{"formula": "F_O defect in amorphous InGaZnO4 with a low mass density of 5.53 g cm⁻³", "case": "O position, pre-defect bond distances (Å): 1.86 (Ga), 1.94 (Zn), 2.32 (In), 2.40 (In)", "xc": "HSE06", "remark": "a learned potential made the glass; not checked against measurements; one site in one model", "(+/-) thermodynamic transition level below the conduction band edge [eV]": -0.51}